We ran DFT-r2SCAN on LiBe2AsH2 (P21/m) and found that its r2SCAN gap without SOC is 3.16 eV. When rhombohedral CaBi2Se4 (No. 166) is calculated with r2SCAN+rVV10, the size of the Bi NMR quadrupolar coupling C_Q is 29.7 MHz and the highest nuclear quadrupole resonance frequency of bismuth is 4.95 MHz.